Calculated properties

We ran DFT-PBEsol on a neutral F interstitial defect (F_i) in MgZnO2 (P4/mmm) (periodic cell with 32 atoms) and found that its largest displacement magnitude among host-lattice atoms is 0.932 Å.

We ran WC on the Zn2STe (11-20) surface (R3m) (6.1 Å thick film) and found that its E_vac − E_VBM is 5.52 eV.

When the (100) surface of BaRhAgAs2 (I-4m2) (4.4 Å film) is calculated with PET-MAD-S 1.6 (machine-learned potential), the E_surf is 0.58 J/m2.

When a neutral As-on-Ga antisite (As_Ga) (next to 3 As and 1 Sb) in Ga3AsSb2 (P3m1) (24-site supercell, all Δμ = 0 relative to the elemental phases) is calculated with rVV10 (remark: doubtful: it includes the strain energy of another functional's geometry), the energy of formation is 1.40 eV.

When Cd2GeSiO6 (R3) is calculated with hybrid DFT (HSE06), the calculated band gap is 3.42 eV.

When the (0001) surface of Li3Ga2 (R-3m) (13.8 Å film) is calculated with r2SCAN+D3(BJ), the E_surf is 2.21 J/m2.

When GeSi3O8 (Pmmm) is calculated with DFT-PBEsol, the unit cell dimension a is 2.734 Å, the b-axis lattice constant is 6.004 Å and the cell length c is 6.033 Å.

When the (010) surface of GaAlN2 (Cm) (4.7 Å film) is calculated with HSE06@PBE, the electron affinity is 3.45 eV.

When the PtNiGe (100) surface (Pmmn) (9.8 Å thick film) is calculated with DFT-PBEsol, the work function is 4.84 eV.

When a thin film exposing the (001) face of Ca2CuO3 (dicalcium cuprate) (~12 Å thick, outermost Ca replaced by Mg) is calculated with DFT (r2SCAN), the work function is 3.99 eV.

When IrPd (P4/mmm) is calculated with revTPSS (remark: doubtful: it includes the strain energy of another functional's geometry), the enthalpy of mixing ΔH_mix with respect to pure Fm-3m palladium and Fm-3m iridium is 175.5 meV atom⁻¹.

When a Pt-on-Ag substitution (Pt_Ag) in NiAg (R-3m) (substituted fraction x = 1/16) is calculated with DFT-PBE (remark: doubtful), the D(E) averaged from about 0.4 eV below to about 0.4 eV above E_F is 1.085 states/eV per atom, the spin polarization near the Fermi level is -42.99 % and the total spin magnetic moment of the cell is 5.619 μB.

When the Sc2AlN3 (001) surface (Immm) (9.2 Å thick film) is calculated with DFT-PBEsol, the E_vac − E_VBM is 3.34 eV.

When a P-on-S substitution (P_S) in 2H-tin disulfide (P-3m1) (5.56% P-doped, under -1.6% (0001) epitaxial strain) is calculated with DFT (LDA) (remark: doubtful: the moment doesn't fit the electron count, so bands are partly filled on this k-mesh), the total spin magnetic moment of the cell is 0.851 μB and the largest local spin magnetic moment μ_spin is 0.363 μB.

When Ge substituting for P in GaP (R-3m) (under +0.75% of biaxial strain in the (0001) plane, 1 in 14) is calculated with PET-MAD-S 1.6+D3(BJ) (machine-learned potential), the substitutional energy is 0.79 eV.

When the SrAl2Si2 (11-20) surface (P-3m1) (8.4 Å thick film) is calculated with PET-OMAD-S (machine-learned potential), the E_surf is 0.91 J/m2.